RPBE//rev-vdW-DF2 gives the reaction CHOH* → COH* + H* on Ru/Si-terminated CsCl-type RuSi(110) (remark: not checked against measurements) a ΔE_rxn (species adsorbed separately) of 0.39 eV. optB88-vdW//rev-vdW-DF2 gives the step from cyclo[CCCH2CH2CHCHCH2CH]* and O* (initial state) to cyclo[CCCH2CH2CCHCH2CH]* and OH* (final state) on the Ru(0001) facet (remark: not checked against measurements) a ΔE_rxn (species adsorbed separately) of 0.59 eV. r²SCAN+rVV10//rev-vdW-DF2 predicts that the elementary step MoF2* + * → MoF* + F* on Mo3Si(110) with Si termination (remark: this method puts whole depositions too far uphill) has a ΔE_rxn (species adsorbed separately) of -0.52 eV. ωB97M-V//r²SCAN+rVV10 predicts that the reaction O-H* + Hf(NMe2)4 → O-Hf(NMe2)3* + HNMe2 (Hf(NMe2)4 = tetrakis(dimethylamido)hafnium) at a full inhibitor layer of bis(dimethylamino)dimethylsilane (bound by SiMe2(NMe2)2 + H* → SiC4H12N* + C2H7N; 0.7 per nm²) on methylated amorphous SiO2 as a model for SiOCH, with 2.8 Si–CH3 nm⁻² and 1.4 OH nm⁻² (in-plane cell area 1.45 nm²) (remark: not checked against measurements; one patch of a glass that a learned potential made; the slab may have a lower form) has an energy of the adsorbed products relative to the separated reactants of -1.83 eV and a reaction energy between isolated reactants and isolated products of -0.96 eV. optB88-vdW//rev-vdW-DF2 predicts that the dissociation of adsorbed SiHF3 into adsorbed SiF3 and H on Mo(110) (remark: not checked against measurements) has a ΔE_rxn (species adsorbed separately) of -1.52 eV. optB88-vdW//rev-vdW-DF2 gives the surface reaction Rh(CH3)F5(ads) + H(ads) → RhF5(ads) + CH4(ads) on Al/Rh-terminated RhAl(110) (remark: this method puts whole depositions too far uphill) a ΔE_rxn (species adsorbed separately) of -1.58 eV. optB88-vdW//rev-vdW-DF2 gives the reaction CCH2CH2CH(O)CHC* + O* → CCHCH2CH(O)CHC* + OH* on W(110) (remark: not checked against measurements) a ΔE_rxn (species adsorbed separately) of 1.05 eV. RPBE//rev-vdW-DF2 gives the reaction Mo(PF3)4* → Mo(PF3)3* + PF3* on Si-terminated tetragonal MoSi2(112) (remark: this method puts whole depositions too far uphill; the surface itself rearranges) a ΔE_rxn (species adsorbed separately) of -0.42 eV. optB88-vdW//r²SCAN+rVV10 gives the reaction N-H* + SiH3Cl → N-SiH2Cl* + H2 on amorphous Si3N4 with 4.3 NH2 and 4.3 NH per nm² (1.16 nm² cell) (remark: not checked against measurements; its edge-sharing tetrahedra may be unusually reactive; one patch of a glass that a learned potential made; other bonds change too; the slab has a lower form) an energy of the adsorbed products relative to the separated reactants of -1.27 eV, a reaction energy between isolated reactants and isolated products of -1.14 eV and a byproduct desorption energy, E_des of 0.13 eV. r²SCAN+rVV10//rev-vdW-DF2 predicts that the reaction Al(CH3)(Cp)* → Al(CH3)* + (Cp)* on Al-terminated RuAl(100) (remark: this method puts whole depositions too far uphill) has a ΔE_rxn (species adsorbed separately) of 0.59 eV. optB88-vdW//rev-vdW-DF2 gives the dissociation of adsorbed CH2C(O)CHC(CH2)O into adsorbed CH2C(O)CHC(CH)O and H on Co(0001) (remark: not checked against measurements) a ΔE_rxn (species adsorbed separately) of 0.27 eV. optB88-vdW//rev-vdW-DF2 predicts that splitting of AlH2(CH2CHCH2)* into AlH2* + CH2CHCH2* on the mixed aluminum/nickel-terminated NiAl(110) surface (remark: this method puts whole depositions too far uphill) has a ΔE_rxn (species adsorbed separately) of 0.36 eV. HSE06-D3(BJ)//r²SCAN+rVV10 predicts that the reaction Si-H* + Ru(EtCp)(dmpd) → Si-Ru(dmpd)* + EtCpH (with further changes of bonds; Ru(EtCp)(dmpd) = (2,4-dimethylpentadienyl)(ethylcyclopentadienyl)ruthenium) on Si(100)-2×1:H, with a single H on every dimer atom (in-plane cell area 1.18 nm²) (remark: not checked against measurements) has an energy of the adsorbed products relative to the separated reactants of 0.27 eV. RPBE//rev-vdW-DF2 gives the surface reaction cyclo[CH(SiCl)CHCHCHCH]* → cyclo[CH(Si)CHCHCHCH]* + Cl* on a δ-Ni2Si(100) surface terminated by Ni (axes chosen so that b < a < c) (remark: not checked against measurements) a ΔE_rxn (species adsorbed separately) of -0.27 eV. rev-vdW-DF2 predicts that the reaction CNH2* → CNH* + H* on Si-terminated IrSi(011) (axes b < a < c) (remark: not checked against measurements) has a ΔE_rxn (species adsorbed separately) of -0.13 eV. rev-vdW-DF2//r²SCAN+rVV10 gives the reaction O-H* + Hf(MeCp)2Me2 → O-Hf(MeCp)2Me* + CH4 (Hf(MeCp)2Me2 = dimethylbis(methylcyclopentadienyl)hafnium) at a full inhibitor layer of aniline (bound by aniline + OH* → C6H6N* + H2O; 4.2 per nm²), less one molecule per cell, on amorphous HfO2 with 6.7×10¹⁴ OH/cm² (in-plane cell area 1.19 nm²) (remark: not checked against measurements; a surface atom is drawn up, over an unknown barrier; one patch of a glass that a learned potential made) an energy of the adsorbed products relative to the separated reactants of -0.13 eV and a reaction energy between isolated reactants and isolated products of -0.27 eV. RPBE//rev-vdW-DF2 gives the reaction Ir(CH2CHCH2)(CH2CHCH)* → Ir(CH2CHCH2)* + CH2CHCH* on Ir(211) (remark: this method puts whole depositions too far uphill) a ΔE_rxn (species adsorbed separately) of -0.60 eV. RPBE//r²SCAN+rVV10 predicts that the reaction SnCl4(g) → SnCl3* + Cl* (dissociative adsorption) at two bonded surface atoms (bare Ge and bare Ge) on otherwise H-covered Ge(110) (1.36 nm² cell) (remark: not checked against measurements) has an energy change on going from the separated reactants to the product of -1.09 eV. rev-vdW-DF2 predicts that dissociation of adsorbed SiH3OC(CH3)(CHC(CH3)(O)) into adsorbed SiH2OC(CH3)(CHC(CH3)(O)) and an adsorbed H atom on the (111) surface of Cu (remark: not checked against measurements; a lower, chelated state may have been missed) has a ΔE_rxn (species adsorbed separately) of -0.56 eV. optB88-vdW//rev-vdW-DF2 gives *CH2NH → *CH2N + *H on the Al/Ir-terminated IrAl(110) facet (remark: not checked against measurements) a ΔE_rxn (species adsorbed separately) of -0.29 eV. RPBE//r²SCAN+rVV10 predicts that the reaction toluidine → C7H8N* + H* (by C-H scission, with the H going to the surface's N; toluidine = p-toluidine) on clean TiN(100) (in-plane cell area 1.16 nm²) (remark: not checked against measurements) has an energy of the adsorbed products relative to the separated reactants of 1.71 eV. rev-vdW-DF2 gives the dissociation of adsorbed CH3CH2CH2CH2 into adsorbed CH3CH2CHCH2 and H on Rh(211) (remark: not checked against measurements) a ΔE_rxn (species adsorbed separately) of -0.52 eV. r²SCAN on r²SCAN+rVV10 geometries predicts that the reaction Zn-O + H2O → Zn-OH + H-O of one molecule with one Zn-O bond in amorphous InGaZnO4 (at one 1.89 Å bond picked as typical, with the attacked Zn bonded to 4 O, and the leaving O to 2 Ga and 1 Zn at angles of 114° and 128° to the bond) (remark: the same calculation in r2SCAN+rVV10 missed its lab check on reaction energies; a learned potential made the glass; other bonds change too; the search is unsure in glasses with a metal; the attacked bond doesn't fully break) has an E(product) − E(empty glass) − E(free molecule) of 0.25 eV. optB88-vdW//rev-vdW-DF2 gives I ligand detachment on Al-terminated Al3Ta(110) (Al(N(CH3)2)I → Al(N(CH3)2) + I, all species adsorbed) (remark: this method puts whole depositions too far uphill) a ΔE_rxn (species adsorbed separately) of 0.65 eV. rev-vdW-DF2 gives the reaction iPr-amd* → CH3CH(CH3)NC(CH2)NCH(CH3)CH3* + H* on Ni/Si-terminated NiSi(111) (iPr-amd: N,N'-diisopropylacetamidinate) (remark: not checked against measurements) a ΔE_rxn (species adsorbed separately) of 0.13 eV. optB88-vdW//rev-vdW-DF2 predicts that SiF3N(CH3)2* dissociation to SiF2N(CH3)2* + F* on Si-terminated RhSi(011), a MnP-type structure indexed with b < a < c (remark: not checked against measurements) has a ΔE_rxn (species adsorbed separately) of -1.31 eV. optB88-vdW//rev-vdW-DF2 gives the reaction Mo(HCl)NCl4* → MoNCl4* + HCl* on Mo/N-terminated β-Mo2N(001) (remark: this method puts whole depositions too far uphill) a ΔE_rxn (species adsorbed separately) of -0.32 eV. optB88-vdW//rev-vdW-DF2 gives the elementary step CNH2* + * → CNH* + H* on TaSi2(10-12) with Si termination (remark: not checked against measurements; the surface itself rearranges) a ΔE_rxn (species adsorbed separately) of -0.22 eV. rev-vdW-DF2//r²SCAN+rVV10 gives the reaction CH3* + H* → CH4(g) (recombinative desorption) at neighbouring atoms of two dimers in one row (Si-CH3 and Ge-H) on otherwise uncovered silicon (001) surface with 2×1 periodicity (in-plane supercell area 2.36 nm²) (remark: not checked against measurements) a reaction energy with products at infinite separation of 0.84 eV, an E_rxn, adsorbed final state, no desorption of 0.68 eV and an E_des (product) of 0.16 eV. optB88-vdW//rev-vdW-DF2 gives the elementary step TiBr4* + SiCl3* → TiBr3* + SiBrCl3* on Si-terminated C54-TiSi2(111) (remark: this method puts whole depositions too far uphill) a ΔE_rxn (species adsorbed separately) of 0.68 eV. r²SCAN+rVV10//rev-vdW-DF2 gives the reaction Al(CH3)Cl* → AlCl* + CH3* on Al-terminated γ-TiAl(110) (remark: this method puts whole depositions too far uphill; the slab's lower magnetic state isn't used) a ΔE_rxn (species adsorbed separately) of 0.43 eV. r²SCAN+rVV10 gives the reaction Hf(NO3)4 → Hf(NO3)3* + NO3* on monoclinic ZrO2(-111), hydroxylated (4.5 bridging OH per nm²) (in-plane cell area 1.33 nm²) (remark: not checked against measurements) a reaction energy before product desorption, relative to the separated reactants, with the surface annealed of -3.47 eV.